pyrochlore iridate Y$_{2}$Ir$_{2}$O$_{7}$ was studied in DFT-HSE06, where its ΔE$_{f}$ equals -2.1 eV per atom. ScTi2PtN [I4/mcm] was studied in DFT-HSE06 (remark: doubtful: it includes the strain energy of another functional's geometry), where its ΔE$_{f}$ equals -1.5 eV per atom.